r²SCAN gives monoclinic SnTh<sub>3</sub>N<sub>3</sub> [#12] a ΔE<sub>hull</sub> of 0.0 meV atom⁻¹, a cohesive energy E<sub>c</sub> of 6.69 eV/atom, an electronic DOS g(E<sub>F</sub>) of 0.14 per eV per atom, a γ<sub>band</sub> of 2.31 mJ/(mol K²), a ρ of 9.25 g cm⁻³ and a formation energy per atom including spin-orbit coupling of -1.635 eV/atom.